Computed values

LuFCl2 (C2/c, #15) | SCAN0 | calculated lowest direct bandgap 7.527 eV
ScInSe2 (P6_3/mmc, #194), biaxial ε∥ = -2%, (0001) plane | GW (G₀W₀@HSE06) | calculated lowest direct bandgap 2.404 eV